DFT results

compound, symmetry, theory, ρ_calc [g/cm³], cohesion energy [eV/atom], D(E_F) [per eV per atom]
ZnNiSc, Pnma, DFT-PBE, 5.96, 3.80, 0.56